Computed values

GaN, B_Ga center, most stable geometry for each charge state by HSE06 (remark: not checked against measurements) → lowest principal elastic dipole moment at charge +1 and EF = Ev (positive sign: defect expands the lattice) -11.2 eV, elastic dipole tensor, middle principal component, q = +1, EF at VBM, positive if the defect expands the lattice -11.2 eV, P1 in the +1 charge state for EF = Ev (elastic dipole principal values ordered P1 ≥ P2 ≥ P3, positive for dilatation of the crystal) -1.5 eV
bixbyite In2O3, nearest-neighbor C_O–F_O pair, most stable geometry for each charge state by r²SCAN (remark: the pair may not be bound; not checked against measurements) → lowest principal elastic dipole moment at charge +3 and EF = Ev (positive sign: defect expands the lattice) 9.3 eV, elastic dipole tensor, middle principal component, q = +3, EF at VBM, positive if the defect expands the lattice 19.2 eV, P1 in the +3 charge state for EF = Ev (elastic dipole principal values ordered P1 ≥ P2 ≥ P3, positive for dilatation of the crystal) 21.9 eV
baddeleyite (ZrO2), nearest-neighbor F_O–F_i pair, most stable geometry for each charge state by HSE06 (remark: not checked against measurements) → minimum principal component of the elastic dipole tensor for q = 0 (positive = expansive) -3.2 eV, middle principal value of the elastic dipole tensor Pij at q = 0 (positive = expands the crystal) 2.4 eV, P1 in the 0 charge state (elastic dipole principal values ordered P1 ≥ P2 ≥ P3, positive for dilatation of the crystal) 4.2 eV
ZnO, Mn_Zn center, most stable geometry for each charge state by HSE06 (remark: not checked against measurements) → minimum principal component of the elastic dipole tensor for q = 0 (positive = expansive) 2.4 eV, middle principal value of the elastic dipole tensor Pij at q = 0 (positive = expands the crystal) 2.6 eV, P1 in the 0 charge state (elastic dipole principal values ordered P1 ≥ P2 ≥ P3, positive for dilatation of the crystal) 2.6 eV
ε-CoSi, Y_Co center by PBEsol (remark: not checked against measurements) → P_min, lowest principal value of the elastic dipole tensor Pij (P > 0 for expansion) 28.3 eV, intermediate eigenvalue of the elastic dipole tensor (positive for lattice expansion) 28.3 eV, elastic dipole tensor, max. principal value (> 0 for expansion) 32.2 eV
θ-Al2O3 [C2/m], nearest-neighbor F_O–V_Al pair, most stable geometry for each charge state by r²SCAN (remark: the supercell may bias an open shell's anisotropy; not checked against measurements) → minimum principal component of the elastic dipole tensor for q = 0 (positive = expansive) -12.0 eV, middle principal value of the elastic dipole tensor Pij at q = 0 (positive = expands the crystal) -0.3 eV, P1 in the 0 charge state (elastic dipole principal values ordered P1 ≥ P2 ≥ P3, positive for dilatation of the crystal) 3.7 eV
cubic Y2O3 [Ia-3], Si_Y center, most stable geometry for each charge state by r²SCAN (remark: the supercell may bias an open shell's anisotropy; not checked against measurements) → lowest principal elastic dipole moment at charge +2 and EF = Ev (positive sign: defect expands the lattice) -13.2 eV, elastic dipole tensor, middle principal component, q = +2, EF at VBM, positive if the defect expands the lattice -9.1 eV, P1 in the +2 charge state for EF = Ev (elastic dipole principal values ordered P1 ≥ P2 ≥ P3, positive for dilatation of the crystal) -6.3 eV
α-quartz SiO2 [P3_221], Pd_Si center, most stable geometry for each charge state by HSEsol (remark: the supercell may bias an open shell's anisotropy; not checked against measurements) → lowest principal elastic dipole moment at charge +1 and EF = Ev (positive sign: defect expands the lattice) -5.9 eV, elastic dipole tensor, middle principal component, q = +1, EF at VBM, positive if the defect expands the lattice -0.5 eV, P1 in the +1 charge state for EF = Ev (elastic dipole principal values ordered P1 ≥ P2 ≥ P3, positive for dilatation of the crystal) 5.3 eV
4H-SiC [P63mc], interstitial H next to interstitial N, in its lowest form at each charge by DD-r²SCAN (remark: not checked against measurements) → minimum principal component of the elastic dipole tensor for q = 0 (positive = expansive) 9.5 eV, middle principal value of the elastic dipole tensor Pij at q = 0 (positive = expands the crystal) 10.6 eV, P1 in the 0 charge state (elastic dipole principal values ordered P1 ≥ P2 ≥ P3, positive for dilatation of the crystal) 35.6 eV
AlAs, nearest-neighbor V_As–H_i pair, most stable geometry for each charge state by r²SCAN (remark: not checked against measurements) → lowest principal elastic dipole moment at charge +2 and EF = Ev (positive sign: defect expands the lattice) 2.7 eV, elastic dipole tensor, middle principal component, q = +2, EF at VBM, positive if the defect expands the lattice 4.2 eV, P1 in the +2 charge state for EF = Ev (elastic dipole principal values ordered P1 ≥ P2 ≥ P3, positive for dilatation of the crystal) 4.2 eV
Ge, Y_Ge center, most stable geometry for each charge state by r²SCAN → lowest principal elastic dipole moment at charge -1 and EF = Ev (positive sign: defect expands the lattice) 0.3 eV, elastic dipole tensor, middle principal component, q = -1, EF at VBM, positive if the defect expands the lattice 7.5 eV, P1 in the -1 charge state for EF = Ev (elastic dipole principal values ordered P1 ≥ P2 ≥ P3, positive for dilatation of the crystal) 7.5 eV
ordered Hf0.5Zr0.5O2 [Pc], S_O center, ordered alloy, ground-state structure in each charge state by DD-r²SCAN (remark: not checked against measurements) → lowest principal elastic dipole moment at charge +2 and EF = Ev (positive sign: defect expands the lattice) 7.6 eV, elastic dipole tensor, middle principal component, q = +2, EF at VBM, positive if the defect expands the lattice 23.7 eV, P1 in the +2 charge state for EF = Ev (elastic dipole principal values ordered P1 ≥ P2 ≥ P3, positive for dilatation of the crystal) 26.3 eV
MgO [Fm-3m], Ti on Mg's site next to a vacancy of Mg, in the lowest form on its migration path by PBEsol (remark: not checked against measurements) → minimum principal component of the elastic dipole tensor for q = 0 (positive = expansive) -1.1 eV, middle principal value of the elastic dipole tensor Pij at q = 0 (positive = expands the crystal) 0.5 eV, P1 in the 0 charge state (elastic dipole principal values ordered P1 ≥ P2 ≥ P3, positive for dilatation of the crystal) 1.5 eV
rutile SnO2 [P42/mnm], F on O's site next to a vacancy of O, in the lowest form on its migration path by HSE06 (remark: the pair may not be bound; a rival form or path lies close; not checked against measurements) → lowest principal elastic dipole moment at charge +3 and EF = Ev (positive sign: defect expands the lattice) -13.1 eV, elastic dipole tensor, middle principal component, q = +3, EF at VBM, positive if the defect expands the lattice 9.6 eV, P1 in the +3 charge state for EF = Ev (elastic dipole principal values ordered P1 ≥ P2 ≥ P3, positive for dilatation of the crystal) 17.0 eV
AlN, nearest-neighbor N_i–N_i pair, most stable geometry for each charge state by HSE06 (remark: not checked against measurements) → minimum principal component of the elastic dipole tensor for q = 0 (positive = expansive) 15.8 eV, middle principal value of the elastic dipole tensor Pij at q = 0 (positive = expands the crystal) 19.8 eV, P1 in the 0 charge state (elastic dipole principal values ordered P1 ≥ P2 ≥ P3, positive for dilatation of the crystal) 35.4 eV
α-quartz GeO2, Al_Ge center, most stable geometry for each charge state by DD-r²SCAN (remark: the supercell may bias an open shell's anisotropy; not checked against measurements) → minimum principal component of the elastic dipole tensor for q = 0 (positive = expansive) -0.6 eV, middle principal value of the elastic dipole tensor Pij at q = 0 (positive = expands the crystal) 0.3 eV, P1 in the 0 charge state (elastic dipole principal values ordered P1 ≥ P2 ≥ P3, positive for dilatation of the crystal) 3.1 eV
rhombohedral LaAlO3 [R-3c], Cu_Al center, most stable geometry for each charge state by HSE06 (remark: rough, as the host's stress is far from linear; not checked against measurements) → lowest principal elastic dipole moment at charge -2 and EF = Ev (positive sign: defect expands the lattice) 17.2 eV, elastic dipole tensor, middle principal component, q = -2, EF at VBM, positive if the defect expands the lattice 19.7 eV, P1 in the -2 charge state for EF = Ev (elastic dipole principal values ordered P1 ≥ P2 ≥ P3, positive for dilatation of the crystal) 19.7 eV
beta-Si3N4, C_N center, most stable geometry for each charge state by HSE06 (remark: the supercell may bias an open shell's anisotropy; not checked against measurements) → minimum principal component of the elastic dipole tensor for q = 0 (positive = expansive) 0.9 eV, middle principal value of the elastic dipole tensor Pij at q = 0 (positive = expands the crystal) 9.2 eV, P1 in the 0 charge state (elastic dipole principal values ordered P1 ≥ P2 ≥ P3, positive for dilatation of the crystal) 9.2 eV
Si, nearest-neighbor B_Si–V_Si pair, most stable geometry for each charge state by HSE06 (remark: the spin is unsure) → lowest principal elastic dipole moment at charge -1 and EF = Ev (positive sign: defect expands the lattice) -15.1 eV, elastic dipole tensor, middle principal component, q = -1, EF at VBM, positive if the defect expands the lattice -15.1 eV, P1 in the -1 charge state for EF = Ev (elastic dipole principal values ordered P1 ≥ P2 ≥ P3, positive for dilatation of the crystal) -8.2 eV
A-La2O3, Ti_La center, most stable geometry for each charge state by r²SCAN (remark: the supercell may bias an open shell's anisotropy; not checked against measurements) → lowest principal elastic dipole moment at charge +2 and EF = Ev (positive sign: defect expands the lattice) -7.2 eV, elastic dipole tensor, middle principal component, q = +2, EF at VBM, positive if the defect expands the lattice -5.9 eV, P1 in the +2 charge state for EF = Ev (elastic dipole principal values ordered P1 ≥ P2 ≥ P3, positive for dilatation of the crystal) 5.3 eV
monoclinic HfO2 [P21/c], interstitial C, in its lowest form at each charge by r²SCAN (remark: not checked against measurements) → lowest principal elastic dipole moment at charge +4 and EF = Ev (positive sign: defect expands the lattice) -7.9 eV, elastic dipole tensor, middle principal component, q = +4, EF at VBM, positive if the defect expands the lattice 4.5 eV, P1 in the +4 charge state for EF = Ev (elastic dipole principal values ordered P1 ≥ P2 ≥ P3, positive for dilatation of the crystal) 22.5 eV
InGaZnO4 [P2/m], nearest-neighbor Sn_Ga–O_i pair, ordered cation sublattice, most stable configuration taken separately for each charge state by r²SCAN (remark: not checked against measurements) → lowest principal elastic dipole moment at charge -1 and EF = Ev (positive sign: defect expands the lattice) 13.9 eV, elastic dipole tensor, middle principal component, q = -1, EF at VBM, positive if the defect expands the lattice 22.0 eV, P1 in the -1 charge state for EF = Ev (elastic dipole principal values ordered P1 ≥ P2 ≥ P3, positive for dilatation of the crystal) 23.7 eV
Si2N2O [Cmc2_1], nearest-neighbor F_O–H_i pair, most stable geometry for each charge state by r²SCAN (remark: not checked against measurements) → lowest principal elastic dipole moment at charge -2 and EF = Ev (positive sign: defect expands the lattice) -5.5 eV, elastic dipole tensor, middle principal component, q = -2, EF at VBM, positive if the defect expands the lattice 6.6 eV, P1 in the -2 charge state for EF = Ev (elastic dipole principal values ordered P1 ≥ P2 ≥ P3, positive for dilatation of the crystal) 11.2 eV
β-Ga2O3 [C2/m], interstitial F, in the lowest form on its migration path by r²SCAN (remark: not checked against measurements) → lowest principal elastic dipole moment at charge -1 and EF = Ev (positive sign: defect expands the lattice) 8.6 eV, elastic dipole tensor, middle principal component, q = -1, EF at VBM, positive if the defect expands the lattice 10.8 eV, P1 in the -1 charge state for EF = Ev (elastic dipole principal values ordered P1 ≥ P2 ≥ P3, positive for dilatation of the crystal) 15.0 eV